DFT results

DFT-PBEsol predicts that Hg₄CdSeTe₄ (space group I4̄, tetragonal) has a frequency of the lowest Γ-point optical mode (negative values denote imaginary frequencies) of 29.85 1/cm.

MACE-MPA-0+D3(BJ) (machine-learned potential) predicts that ordered In₀.₅Al₁.₅O₃ (space group R3̄, rhombohedral) has a frequency of the lowest Γ-point optical mode (negative values denote imaginary frequencies) of 165.9 1/cm.

MACE-MPA-0 (machine-learned potential) predicts that hcp Ti (biaxially strained by +1% in the (0001) plane) has a frequency of the lowest Γ-point optical mode (negative values denote imaginary frequencies) of 108.3 1/cm.

DFT-PBEsol gives MgCdZn₂S₄ (space group P3m1, trigonal) a frequency of the lowest Γ-point optical mode (negative values denote imaginary frequencies) of 41.55 1/cm.

DFT-PBEsol gives Cs2LiGaH4F2 (space group C2/m) (-1% uniaxial strain along [001]) a frequency of the lowest Γ-point optical mode (negative values denote imaginary frequencies) of 51.50 1/cm, a mean high-frequency relative permittivity of 3.215 and an orientationally averaged refractive index in the long-wavelength limit of 1.793.

MACE-MPA-0 (machine-learned potential) predicts that tetragonal LaC₂ (uniaxial [001] strain of +0.8%) has a frequency of the lowest Γ-point optical mode (negative values denote imaginary frequencies) of 258.4 1/cm.

DFT-PBE gives ordered CuBr₀.₅I₀.₅ (space group Pmc2₁, orthorhombic) a frequency of the lowest Γ-point optical mode (negative values denote imaginary frequencies) of 32.61 1/cm.

PET-MAD-S 1.6+D3(BJ) (machine-learned potential) predicts that Sb2Te3 (space group R-3m) (at 2 GPa) has a frequency of the lowest Γ-point optical mode (negative values denote imaginary frequencies) of 56.24 1/cm.